First-principles data

compound  symmetry  method  result
Sr2CoIrO6  P-1  r2SCAN+U  magnetization M 0.00 μB/atom
Cs2PdBi2  Cmcm  HSE06  theoretical minimum direct band gap 1.23 eV; ρ 6.12 g/cc